DFT results

AlAsO₄ (I4̄, tetragonal) by PBE+D3(BJ) => computed band-gap energy 4.51 eV
SbTaSe4 (Cm), sheet, 3 layers by PBE+D3(BJ) => mean nearest-neighbour distance 2.616 Å, thickness excluding van der Waals radii 15.83 Å, average interlayer distance d 6.195 Å
HfZrCN (R3m, rhombohedral) by DFT-PBE => V/N 12.4 Å^3/atom
ScAlO₃ (R3, rhombohedral), Ti(Sc) center (site 2 of 2), on 1 of 8 sublattice sites by DFT-PBEsol => substitutional energy 2.16 eV